First-principles data

| compound | space group | system | theory | result | expt. |
|---|---|---|---|---|---|
| SrPd5Sn3 | Pnma | - | r²SCAN | ρ 9.02 g cm⁻³; signed distance to the hull of all other phases (positive above) -4 meV atom⁻¹; cohesive energy of the solid 4.20 eV per atom; DOS at EF 0.41 per eV per atom | - |
| Er2CuAl | Fm-3m | - | r²SCAN+rVV10 | ρ 8.26 g cm⁻³; signed distance to the hull of all other phases (positive above) 68 meV atom⁻¹; DOS at EF 0.62 per eV per atom | - |
| D03 triiron aluminide | - | - | r²SCAN | ρ 6.67 g cm⁻³; signed distance to the hull of all other phases (positive above) 46 meV atom⁻¹; cohesive energy of the solid 4.54 eV per atom; DOS at EF 1.13 per eV per atom | density 6.7 g/cm³ |
| AgCdAlTe3 | I-42d | - | r²SCAN+rVV10 | ρ 5.51 g cm⁻³; signed distance to the hull of all other phases (positive above) 6 meV atom⁻¹; cohesive energy of the solid 3.06 eV per atom | - |
| ordered Sr0.5Ca0.5I2 | Cmmm | non-spin-polarized | r²SCAN+rVV10 | ρ 3.93 g cm⁻³; cohesive energy of the solid 3.51 eV per atom | - |
| CsZr2Cl9 | P2/c | - | r²SCAN+rVV10 | ρ 3.07 g cm⁻³; signed distance to the hull of all other phases (positive above) -2 meV atom⁻¹; cohesive energy of the solid 4.30 eV per atom | - |
| Ca5VO6 | C2/m | - | r²SCAN | ρ 3.69 g cm⁻³; signed distance to the hull of all other phases (positive above) 35 meV atom⁻¹; cohesive energy of the solid 5.71 eV per atom | - |
| Li2TiN2 | P-3m1 | - | r²SCAN | ρ 3.41 g cm⁻³; signed distance to the hull of all other phases (positive above) 23 meV atom⁻¹; cohesive energy of the solid 4.71 eV per atom | - |
| MgIn2Te4 | R-3m | - | r²SCAN+rVV10 | ρ 6.05 g cm⁻³; signed distance to the hull of all other phases (positive above) 84 meV atom⁻¹; cohesive energy of the solid 2.97 eV per atom; DOS at EF 0.14 per eV per atom | MgIn2Te4 (β-Cu2HgI4 type, I-42m): density 5.39 g/cm³ |
| Ca48HfGe7O64 | Fm-3m | - | r²SCAN | ρ 3.62 g cm⁻³; signed distance to the hull of all other phases (positive above) 63 meV atom⁻¹; cohesive energy of the solid 5.63 eV per atom | - |
| Pt32F | P-43m | non-spin-polarized | r²SCAN | ρ 20.55 g cm⁻³; cohesive energy of the solid 5.47 eV per atom; DOS at EF 1.668 per eV per atom | - |
| BaLaTe4 | C2/m | - | r²SCAN+rVV10 | ρ 6.05 g cm⁻³; signed distance to the hull of all other phases (positive above) 36 meV atom⁻¹; cohesive energy of the solid 4.25 eV per atom; DOS at EF 0.36 per eV per atom | - |
| Cs2Hf2O5 | C2/m | - | r²SCAN | ρ 6.38 g cm⁻³; signed distance to the hull of all other phases (positive above) 39 meV atom⁻¹; cohesive energy of the solid 6.17 eV per atom | - |
| Zn3FeSn4P16O48 | P2 | - | r²SCAN | ρ 3.45 g cm⁻³; signed distance to the hull of all other phases (positive above) 70 meV atom⁻¹; cohesive energy of the solid 5.06 eV per atom | - |
| Ru27Si26 | Pm-3m | non-spin-polarized | r²SCAN | ρ 8.68 g cm⁻³; cohesive energy of the solid 6.15 eV per atom; DOS at EF 0.175 per eV per atom | - |
| HgTi3N2 | P63/mmc | - | r²SCAN | ρ 8.17 g cm⁻³; signed distance to the hull of all other phases (positive above) 17 meV atom⁻¹; cohesive energy of the solid 5.41 eV per atom; DOS at EF 0.26 per eV per atom | - |